Task: estimate the HSE06@PBE result for a freestanding sheet of Hf3S5Se (R3) (2 layers).
Answer: IP 6.71 eV